DFT results

Ru2CoAl2 (#139) / TASK / magnetic moment: 0.69 μB per atom
Ni2ZnSi2 (#12) / r2SCAN / density of states N(E) averaged over approximately EF ± 0.2 eV: 0.298 states/eV per atom / G_Hill: 56.81 GPa / isotropic Young's modulus in the Voigt–Reuss–Hill (VRH) scheme: 150.0 GPa / isotropic Poisson ratio (VRH): 0.320 / longitudinal sound speed in the polycrystalline material: 6.067 km/s / transverse sound velocity vt of the polycrystalline aggregate: 3.119 km/s
Nb2MoO8 (#35) / r2SCAN / a-axis lattice constant: 3.778 Å / length of lattice vector b: 20.61 Å / c-axis length: 3.957 Å / density ρ: 4.418 g/cm^3 / mean nearest-neighbor separation: 1.842 Å / minimum first-shell distance around Mo: 1.712 Å
TiPdGe (#187) / LDA / density of states N(E) averaged over approximately EF ± 0.2 eV: 0.573 states/eV per atom / mean carrier speed at the Fermi energy: 3.421 10⁵ m/s
B19 MoIr (Pmma) / PBEsol / enthalpy of formation: -0.35 eV/atom
Cr7Sn (I4/mmm) / r2SCAN (remark: doubtful; without LO-TO splitting) / highest-frequency Γ mode without LO–TO splitting: 271 1/cm
Bi3S4 (#166), biaxially strained by +1.6% in the (0001) plane / LDA / mean atomic volume: 24.8 Å^3/atom
La2AgGa (#225), cell parameters taken from La2AgSi / PBEsol / C44: 29.51 GPa / isotropic Poisson ratio (VRH): 0.393 / longitudinal sound speed in the polycrystalline material: 3.357 km/s / transverse sound velocity vt of the polycrystalline aggregate: 1.408 km/s / θD from elastic constants: 161.2 K
Ti4N3 (#139), 10 GPa / LAK / mean atomic volume: 10.7 Å^3/atom
TaHf5O12 (#12) / r2SCAN / mean atomic volume: 12.3 Å^3/atom
Ba2SnTe3 (C2/c), at 3 GPa / PBEsol (remark: doubtful) / electron effective mass m*: 0.47 mₑ
BaIn (P-1) / PBEsol / density of states N(E) averaged over approximately EF ± 0.4 eV: 0.701 states/eV per atom